Simulation summary

tetragonal Ba₃Ni₂O₆(101) slab in I4/mmm, 11.4 Å film
functional: HSE06
ionization energy: 5.1 eV

matlockite-type BaFI(100) slab in P4/nmm, 6.9 Å film
functional: HSE06@PBE
ionization energy: 5.4 eV